{"compound": "clean m-ZrO2(-111)", "system": "Cl atom (in Cl3Ti; bonded to Ti, and to Zr of the surface) of the adsorbed product of the step TiCl3* → TiCl2* + Cl* (earlier: TiCl4 dissociates at its bond to Cl), coverage 0.75 per nm²", "method": "PBEsol ΔSCF on r²SCAN+rVV10 geometries", "remark": "not checked against measurements; the product may have lower forms", "Cl 2p3/2 binding energy shift relative to Cl bonded to Ti in gas-phase TiCl4 [eV]": -1.69}
{"compound": "clean (0001) surface of hexagonal La2O3", "system": "Cl atom (bonded to 2 La of the surface) of reacted SiHCl3 (split into Cl2HSi (on La and O) and Cl (on La)), coverage 0.83 per nm²", "method": "PBEsol ΔSCF on r²SCAN+rVV10 geometries", "remark": "not checked against measurements; other products may be lower; a little less sure, as it converged slowly", "Cl 2p3/2 binding energy shift relative to Cl bonded to Si in gas-phase SiHCl3 [eV]": -4.15}
{"compound": "hydroxylated (0001) surface of wurtzite ZnO with 5.6 bridging OH groups per nm²", "system": "Cl atom (bonded to Zn of the surface) of reacted Si2Cl6 (split into Cl5Si2 (on O) and Cl (on Zn)), coverage 0.92 per nm²", "method": "r²SCAN ΔSCF on r²SCAN+rVV10 geometries", "remark": "not checked against measurements; the slab has an unscreened polarization field; other products may be lower", "Cl 2p3/2 binding energy shift relative to Cl bonded to Si in gas-phase Si2Cl6 [eV]": -4.94, "Cl 2p3/2 CLS in the initial-state approximation, relative to Cl bonded to Si in isolated Si2Cl6 molecules [eV]": -3.32, "Cl 2p3/2 BE shift due to final-state effects, referenced to Cl bound to Si in Si2Cl6 vapor [eV]": -1.62}
{"compound": "(111) face of TiN with NH filling all positions of the missing next nitrogen layer", "system": "Cl atom (in ClF, which has no bond to the surface; bonded to F; accepting 2 H bonds from N) of reacted ClF3 (split into ClF2 (on Ti) and F (on Ti)), coverage 1.08 per nm²", "method": "r²SCAN ΔSCF on r²SCAN+rVV10 geometries", "remark": "not checked against measurements; an idealized termination; other products may be lower; a charge-transfer final state, so the main line may lie higher", "E_B(Cl 2p3/2) + Φ(adsorbate-free surface) − E_B(Cl 2p3/2 of Cl bonded to 3 F in gas-phase ClF3) [eV]": -11.41, "final-state (FS) term of the Cl 2p3/2 CLS (ref. Cl bound to 3 F in ClF3 gas, adsorbate-free surface WF added) [eV]": -4.94}
{"compound": "Ir(111) surface with a 1/4 ML (2×2) oxygen overlayer in fcc hollow sites", "system": "Cl atom (bonded to Nb; Cl-Nb 2.34 Å) of intact adsorbed NbCl5, coverage 0.98 per nm²", "method": "r²SCAN ΔSCF on r²SCAN+rVV10 geometries", "remark": "not checked against measurements; partly dissociated, with a bond stretched by over 18%; at best metastable, as a reacted form is lower; a bond of the surface opens", "ΔE_B(Cl 2p3/2) + Φ(adsorbate-free surface), relative to the average over 5 Cl bonded to Nb in gaseous NbCl5 [eV]": -2.85, "initial-state part of the Cl 2p3/2 shift (relative to Cl bonded to Nb in gaseous NbCl5, a mean over 5 such atoms, after adding the adsorbate-free surface's work function) [eV]": -1.27, "final-state (screening) part of the Cl 2p3/2 shift (relative to Cl bonded to Nb in gaseous NbCl5, a mean over 5 such atoms, after adding the adsorbate-free surface's work function) [eV]": -1.58}
{"compound": "pristine GaN (10-10) facet", "system": "Cl atom (in Cl3Si; bonded to Si, and to Ga of the surface) of reacted SiCl4 (split into Cl3Si (on Ga and N) and Cl (on Ga)), coverage 1.01 per nm²", "method": "r²SCAN ΔSCF on r²SCAN+rVV10 geometries", "remark": "not checked against measurements; other products may be lower", "Cl 2p3/2 binding energy shift relative to Cl bonded to Si in gas-phase SiCl4 [eV]": -1.28, "Cl 2p3/2 CLS in the initial-state approximation, relative to Cl bonded to Si in isolated SiCl4 molecules [eV]": 0.50, "Cl 2p3/2 BE shift due to final-state effects, referenced to Cl bound to Si in SiCl4 vapor [eV]": -1.78}
{"compound": "bare Al(111)", "system": "Cl atom (bonded to Al of the surface) of the adsorbed product of the step TaCl5 → TaCl4* + Cl*, coverage 0.91 per nm²", "method": "RPBE ΔSCF on r²SCAN+rVV10 geometries", "remark": "not checked against measurements; the product may have lower forms", "ΔE_B(Cl 2p3/2) + Φ(adsorbate-free surface), relative to the average over 5 Cl bonded to Ta in gaseous TaCl5 [eV]": -3.82}
{"compound": "unpassivated germanium (100) in the p(2×2) tilted-dimer structure", "system": "Cl atom (in Cl3Si; bonded to Si; one of 3 alike) of the adsorbed product of the step SiCl3* → SiCl2* + Cl* (earlier: Si2Cl6 dissociates at its bond to SiCl3; SiCl3 = trichlorosilyl), coverage 0.78 per nm²", "method": "PBEsol ΔSCF on r²SCAN+rVV10 geometries", "remark": "not checked against measurements; the product may have lower forms", "Cl 2p3/2 binding energy shift relative to Cl bonded to Si in gas-phase Si2Cl6 [eV]": -2.11}